First-principles data

* NaCN4H3O in Pmma, sheet, 1 layer: MS1 valence band maximum below the vacuum level 6.6 eV
* wurtzite GaP in P63mc, (11-20) surface, 3.8 Å film: DFT-LDA valence band maximum below the vacuum level 5.8 eV; vs experiment: GaP (F-43m): ionisation energy 6.05 eV
* CdCu$_2$SiSe$_3$Te(010) surface in Cm, monoclinic, 4.1-Å-thick slab: HSEsol valence band maximum below the vacuum level 6.0 eV
* Ga$_4$Se$_3$S in Cm, monoclinic, freestanding sheet, 2-layer-thick film: r2SCAN+D4 (remark: doubtful) valence band maximum below the vacuum level 5.9 eV
* ZnHfN2 in R-3m, (11-20) surface, 6.6 Å film: HSE06 hybrid DFT valence band maximum below the vacuum level 5.0 eV
* Ba$_4$N$_2$HBr(11$\bar{2}$0) surface in R$\bar{3}$m, rhombohedral, 10.0-Å-thick slab: HISS valence band maximum below the vacuum level 2.8 eV
* uranium difluoride dioxide in R$\bar{3}$m, rhombohedral, freestanding sheet, 4-layer-thick film: HISS+SOC valence band maximum below the vacuum level 11.0 eV
* bismuth cobaltate(001) surface in Pnma, orthorhombic, 10.6-Å-thick slab: r2SCAN+rVV10 (remark: doubtful: the cell isn't fully relaxed) valence band maximum below the vacuum level 4.4 eV
* hafnium(IV) oxide(110) surface in Pca2$_1$, orthorhombic, 10.9-Å-thick slab: HLE16 valence band maximum below the vacuum level 7.3 eV
* BiKSTe(11$\bar{2}$0) surface in R3m, rhombohedral, 6.4-Å-thick slab: GGA-PBEsol valence band maximum below the vacuum level 4.3 eV
* Hg$_2$NaRbBr$_6$(11$\bar{2}$0) surface in R$\bar{3}$, rhombohedral, 14.2-Å-thick slab: vdW-DF2 (remark: doubtful: the cells may differ in a second way, such as a distortion that only some of them made, so their differences needn't come from the stated change) valence band maximum below the vacuum level 7.1 eV
* ZrTeS4 in P2/m, sheet, 2 layers: DFT-LDA valence band maximum below the vacuum level 6.1 eV
* In$_5$As$_2$Sb$_3$(100) surface in Imm2, orthorhombic, 9.0-Å-thick slab: HSE06 hybrid DFT valence band maximum below the vacuum level 5.1 eV
* SnGeSeTe in R3m, (11-20) surface, 6.3 Å film: HSE06@PBE valence band maximum below the vacuum level 5.0 eV
* Ti$_2$Zr$_3$S$_{10}$ in C2/m, monoclinic, freestanding sheet, 1-layer: DFT-LDA valence band maximum below the vacuum level 6.4 eV
* AgMgCl$_3$(10$\bar{1}$1) surface in R$\bar{3}$, rhombohedral, 10.7-Å-thick slab: r2SCAN+D3(BJ) valence band maximum below the vacuum level 7.3 eV
* RbAgGaF6 in C2, (100) surface, 11.5 Å film: OFR2 valence band maximum below the vacuum level 7.0 eV
* Sr2CaIn2As4 in C2/m, (110) surface, 8.1 Å film: HSE06 hybrid DFT valence band maximum below the vacuum level 4.4 eV
* barium sulphate(100) surface in Pnma, orthorhombic, 4.4-Å-thick slab: DFT-LDA valence band maximum below the vacuum level 6.9 eV
* HgZn4Te5 in Imm2, (100) surface, 8.7 Å film: DFT-LDA valence band maximum below the vacuum level 5.3 eV
* RhSrO$_6$At(11$\bar{2}$0) surface in P312, trigonal, 5.4-Å-thick slab: SCAN valence band maximum below the vacuum level 5.5 eV
* Li$_2$BrI(010) surface in Cm, monoclinic, 6.5-Å-thick slab: r2SCAN+D3(BJ)-ATM valence band maximum below the vacuum level 6.8 eV
* ScInZnSe3 in Cmcm, (110) surface, 11.2 Å film: optPBE-vdW valence band maximum below the vacuum level 5.4 eV
* HfSnSe$_3$ in P2$_1$/m, monoclinic, freestanding sheet, 2-layer-thick film: N12-SX valence band maximum below the vacuum level 5.0 eV
* CsHO(100) surface in Pnma, orthorhombic, 8.8-Å-thick slab: GGA-PBEsol valence band maximum below the vacuum level 3.6 eV
* Be$_2$SrP$_2$(101) surface in I4/mmm, tetragonal, 10.5-Å-thick slab: r2SCAN meta-GGA valence band maximum below the vacuum level 5.0 eV
* MoWS$_3$Se in Pmn2$_1$, orthorhombic, freestanding sheet, 1-layer: r2SCAN+rVV10 (remark: doubtful) valence band maximum below the vacuum level 6.1 eV
* ScGeSe in P4/nmm, (100) surface, 7.3 Å film: r2SCAN+rVV10 valence band maximum below the vacuum level 5.2 eV
* AlGaSe$_3$, neutral antisite aluminum on the gallium sublattice (AlGa) in a sheet, supercell of 60 atoms: HSE06 hybrid DFT valence band maximum below the vacuum level 6.8 eV
* In2Ga6Se7S, Te substituting for Se (site 1 of 7) in a sheet, 1 in 14: PBEsol+D3(BJ) valence band maximum below the vacuum level 5.5 eV
* Ba2PtAs2 in C2/m, (010) surface, 4.3 Å film: r2SCAN meta-GGA valence band maximum below the vacuum level 2.6 eV
* Al$_3$AsSb$_2$(10$\bar{1}$0) surface in P6$_3$mc, hexagonal, 7.3-Å-thick slab: DFT-LDA valence band maximum below the vacuum level 5.0 eV